DFT results

At the hybrid DFT (HSE06) level, a (100)-oriented surface of tetragonal calcium rhodium silicide (CaRhSi) (space group #129) (14.3 Å film) shows a calculated E_g of 0.00 eV.

At the DFT (r2SCAN) level, orthorhombic Co3Ru3Ni2Cu6 intermetallic (space group #38) (remark: doubtful: it relaxed to a cell whose proportions differ from the given one's by over 8%) shows a calculated E_g of 0.00 eV.

At the DFT (LDA) level, K5RbBr6 (space group Cm) shows a calculated E_g of 4.25 eV.

At the hybrid DFT (HSE06) level, V2MoMn (space group F-43m) shows a calculated E_g of 0.00 eV.

According to PBEsol0, monoclinic Al1 Ga2 Se4 Te2 Tl3 (space group #8) has a calculated E_g of 0.78 eV.

At the vdW-DF-cx level, a sheet of TlCl2Br (space group Cm) (1 layer) shows a calculated E_g of 2.17 eV.

According to r2SCAN+rVV10, a rhombohedral Mg2 S4 Te1 Zn3(11-20) slab (space group #160) (7.9 Å film) has a calculated E_g of 2.60 eV.

According to optB86b-vdW, orthorhombic potassium lanthanum manganese oxide (KLa2MnO5) (space group #71) has a calculated E_g of 0.00 eV.

According to DFT-PBEsol, Ti2RuSi2 (space group P4/mbm) has a calculated E_g of 0.00 eV.

At the B3LYP level, CdSn5TeS5 (space group Cm) shows a calculated E_g of 1.60 eV.

At the DFT-PBEsol level, the (001) surface of Pd4Te (space group P-421c) (8.6 Å film) shows a calculated E_g of 0.00 eV.

At the HISS level, a nanosheet of triclinic Cd1 H3 I3 S1 (space group #1) (1 layer) shows a calculated E_g of 4.29 eV.

At the HISS+SOC level, orthorhombic La2Y2PtCu3 intermetallic (space group #25) shows a calculated E_g of 0.00 eV.

At the HSE12 level, a tetragonal K1 Li2 Sb1 Se4(100) slab (space group #121) (7.0 Å film) shows a calculated E_g of 3.08 eV.

According to PBE0-1/3, trigonal As1 Ba3 P1 S8 (space group #156) has a calculated E_g of 3.76 eV.

According to hybrid DFT (HSE06), a thin (110)-oriented layer of Ba3Ga2 intermetallic (about 12 Å thick) has a calculated E_g of 0.00 eV.

According to r2SCAN+SOC, a (110)-oriented surface of tetragonal Sc2RuPd intermetallic (space group #123) (4.6 Å film) has a calculated E_g of 0.00 eV.

At the DFT-PBEsol level, monoclinic Ge2 Pb1 Sn1 Ti4 (space group #10) shows a calculated E_g of 0.00 eV.

According to hybrid DFT (HSE06), the (11-20) surface of CsReCl6 (space group R-3) (14.0 Å film) (remark: doubtful) has a calculated E_g of 1.01 eV.

According to HSE03, a (100)-oriented surface of tetragonal tantalum molybdenum silicide (Ta2MoSi2) (space group #127) (13.1 Å film) has a calculated E_g of 0.00 eV.

At the PBEsol+SOC level, trigonal Co2Ag intermetallic (space group #164) shows a calculated E_g of 0.00 eV.

At the hybrid DFT (HSE06) level, a (001)-oriented surface of orthorhombic MoAl2 intermetallic (space group #63) (11.0 Å film) shows a calculated E_g of 0.00 eV. Experiment gives bulk MoAl2 (phase not stated) a band gap of 0 eV (metallic, no gap).

At the hybrid DFT (HSE06) level, a (110)-oriented surface of tetragonal Ir3CuAl4 intermetallic (space group #123) (10.5 Å film) shows a calculated E_g of 0.00 eV.

At the r2SCAN-L level, monoclinic Ca3Au9Sn2 intermetallic (space group #12) shows a calculated E_g of 0.00 eV.

According to AM05, trigonal Li1 Lu1 S1 Te1 (space group #156) has a calculated E_g of 1.64 eV.

According to HISS, the (100) surface of PdGaAl (space group I4mm) (8.3 Å film) has a calculated E_g of 0.00 eV.

According to HSE12, a (110)-oriented surface of orthorhombic La3Pd intermetallic (space group #63) (7.3 Å film) has a calculated E_g of 0.00 eV.

According to DFT (r2SCAN), the (001) surface of Hf2Mo2C3 (space group C2/m) (5.2 Å film) has a calculated E_g of 0.00 eV.

At the hybrid DFT (HSE06) level, a rhombohedral As1 Cu1 S1 Si1(11-20) slab (space group #160) (7.5 Å film) shows a calculated E_g of 1.25 eV.

According to MS-PBEl, a (100)-oriented surface of orthorhombic calcium magnesium germanide (CaMgGe) (space group #62) (7.4 Å film) (remark: doubtful: the gap is so narrow that the bands may be crossed or inverted) has a calculated E_g of 0.09 eV.

According to HISS, monoclinic Cl2 Mo1 O2 (space group #9) has a calculated E_g of 3.56 eV.

According to hybrid DFT (HSE06), the (11-20) surface of RbK5As2 (space group P3m1) (8.7 Å film) has a calculated E_g of 0.20 eV.